- Pd12Mg3Te (space group P4/mmm): r²SCAN ε′(633 nm) -4.8, imaginary part of the dielectric function at 633 nm 21
- CrTiSi (space group P-62m): r²SCAN ε′(633 nm) 5.7, imaginary part of the dielectric function at 633 nm 23
- VMoGaC (space group P-3m1): r²SCAN ε′(633 nm) 5.0, imaginary part of the dielectric function at 633 nm 19
- AlRbCsF6 (space group P3m1): r²SCAN ε′(633 nm) 1.8, imaginary part of the dielectric function at 633 nm 0.05
- Cu4La3Ge4 (space group Immm): r²SCAN ε′(633 nm) 9.0, imaginary part of the dielectric function at 633 nm 18
- AgPdSr (space group Cmcm): r²SCAN ε′(633 nm) -4.5, imaginary part of the dielectric function at 633 nm 8.1
- AgPt3Sr2As4 (space group P-4m2): r²SCAN ε′(633 nm) -5.3, imaginary part of the dielectric function at 633 nm 8.8
- HoCu4Ag (space group F-43m): r²SCAN ε′(633 nm) -1.8, imaginary part of the dielectric function at 633 nm 22
- ScMn4P2 (space group P42/mnm): r²SCAN ε′(633 nm) 4.5, imaginary part of the dielectric function at 633 nm 21
- Au3Pd4Sc2 (space group C2/m): r²SCAN ε′(633 nm) 6.5, imaginary part of the dielectric function at 633 nm 19
- In3O3N (space group Ima2): r²SCAN ε′(633 nm) 5.4, imaginary part of the dielectric function at 633 nm 0.90
- SnAlGa (space group P21/m): r²SCAN ε′(633 nm) -42, imaginary part of the dielectric function at 633 nm 27
- RhMgCa2Ba (space group P4/mmm): r²SCAN ε′(633 nm) -2.3, imaginary part of the dielectric function at 633 nm 12
- ZnMg5 (space group Cm): r²SCAN ε′(633 nm) -35, imaginary part of the dielectric function at 633 nm 13
- PrAlSi2 (space group P-3m1): r²SCAN ε′(633 nm) 5.1, imaginary part of the dielectric function at 633 nm 24
- Al2CaSi2 (space group P-3m1): r²SCAN ε′(633 nm) 21, imaginary part of the dielectric function at 633 nm 7.9